Task: estimate the PBEsol result for trigonal RuAgCu2(11-20) surface [P3m1] (thickness t = 8.0 Å).
Answer: work function 4.42 eV

Task: estimate the rVV10 result for a free-standing 2D crystal of rhombohedral HfTeHI [R3m] (3-layer).
Answer: computed band gap 0.00 eV

Task: estimate the SCAN+rVV10 result for tetragonal SrMgIn3(100) surface [I-4m2] (thickness t = 7.0 Å) (remark: doubtful: it includes the strain energy of another functional's geometry).
Answer: surface energy 0.89 J/m2

Q: What does MS-PBEl give for HgTl4S2 [P-1] (remark: doubtful: it includes the strain energy of another functional's geometry)?
A: The formation energy is -0.22 eV/atom.